DFT results

PBEsol on rescaled r2SCAN geometries gives the Ru-C pair (Ru on Cu's site and interstitial C) in Cu in Fm-3m (108-site supercell) (remark: not checked against measurements) an Eb of the most stable configuration found (Eb > 0 for attraction) of 1.007 eV.